First-principles data

## Al1 As1 Ga5 N5 (space group P3m1, trigonal)
LDA results
D(E) averaged from about 0.4 eV below to about 0.4 eV above E_F: 0.100 states/eV per atom

## Hf9Ta2NbO3 (space group P-3m1), -2.25% uniaxial strain along [0001]
r2SCAN results
D(E) averaged from about 0.4 eV below to about 0.4 eV above E_F: 0.549 states/eV per atom
E_strained − E_unstrained: 8.255 meV/atom
uniaxial stress (tension positive): -6.671 GPa

## Al1 As1 Ga1 N1 (space group Pmm2, orthorhombic), Pmm2 ordering, 44% unlike pairs
HSE06 results
D(E) averaged from about 0.4 eV below to about 0.4 eV above E_F: 0.061 states/eV per atom

## In1 Sb3 Sn2 (space group Cm, monoclinic), fixed AuSn2Sb3 cell
PBEsol results
D(E) averaged from about 0.4 eV below to about 0.4 eV above E_F: 0.391 states/eV per atom

## As1 Cu1 Sb1 (space group P213, cubic), at a pressure of 1 GPa
TPSS results
D(E) averaged from about 0.4 eV below to about 0.4 eV above E_F: 0.426 states/eV per atom

## Al6 Rh1 Ru1 W4 (space group P-3m1, trigonal)
r2SCAN results
D(E) averaged from about 0.4 eV below to about 0.4 eV above E_F: 0.434 states/eV per atom

## Cu2TiO4 (space group Fd-3m), on the lattice of Fe2TiO4
PBEsol results
D(E) averaged from about 0.4 eV below to about 0.4 eV above E_F: 0.678 states/eV per atom
spin polarization ratio near the Fermi energy: -71.05 %
largest local magnetic moment (spin contribution): 0.607 μ_B

## Nb5Ir7 (space group Pmm2), +2.4% uniaxial strain along [010]
rMS-RPBEl results
D(E) averaged from about 0.4 eV below to about 0.4 eV above E_F: 0.805 states/eV per atom